Computed values

Formula & Space group & Functional & Result \\
\hline
SnTeS & P2$_{1}$/c & HSE06 with spin-orbit coupling & relative weight of the Rashba component in the HSE06 conduction-band-edge spin texture 0.00 %; valley splitting energy at the top of the valence band with the HSE06 hybrid functional 0.000 meV; HSE06+SOC band gap indirectness (E$_{dir}$ − E$_{g}$) 0.00 eV \\
cubic MgPb$_{2}$TeO$_{6}$ & - & HSE06 with spin-orbit coupling & relative weight of the Rashba component in the HSE06 conduction-band-edge spin texture 0.00 %; valley splitting energy at the top of the valence band with the HSE06 hybrid functional 0.000 meV; HSE06+SOC band gap indirectness (E$_{dir}$ − E$_{g}$) 0.00 eV \\
Cd$_{4}$CuAg$_{7}$Si$_{4}$S$_{16}$ & I$\bar{4}$ & HSE06 with spin-orbit coupling & relative weight of the Rashba component in the HSE06 conduction-band-edge spin texture 0.00 %; valley splitting energy at the top of the valence band with the HSE06 hybrid functional 0.000 meV; HSE06+SOC band gap indirectness (E$_{dir}$ − E$_{g}$) 0.00 eV \\
Mg$_{15}$N$_{24}$PbTa$_8$ & P1 & HSE06 with spin-orbit coupling & relative weight of the Rashba component in the HSE06 conduction-band-edge spin texture 12 %; single-axis share of the spin texture at the conduction band minimum in HSE06 98 %; overall uniaxial spin fraction at the conduction band minimum in HSE06 87 %; valley splitting energy at the top of the valence band with the HSE06 hybrid functional 0.000 meV; HSE06+SOC band gap indirectness (E$_{dir}$ − E$_{g}$) 0.05 eV \\